Calculations on Y₂ZnAl (P4/mmm, tetragonal) with HSE06 yield a DOS near EF (about ±0.2 eV) of 0.454 states/eV per atom, an avg. Fermi velocity vF of 4.855 10⁵ m/s, a VRH shear modulus G of 45.31 GPa, an isotropic Young's modulus in the Voigt–Reuss–Hill (VRH) scheme of 110.0 GPa, a C11 of 97.83 GPa and a C12 of 44.39 GPa.

With LDA, we obtain for TiIrRhPt (Pmmm, orthorhombic) (+3% uniaxial strain along [100]) a DOS near EF (about ±0.2 eV) of 0.551 states/eV per atom and an avg. Fermi velocity vF of 4.922 10⁵ m/s.

Calculations on TaS (P-6m2) with HSE06 yield a DOS near EF (about ±0.2 eV) of 0.482 states/eV per atom and an avg. Fermi velocity vF of 8.066 10⁵ m/s.

Calculations on TaMoSi (Ima2) with HSE06 yield a DOS near EF (about ±0.2 eV) of 0.503 states/eV per atom.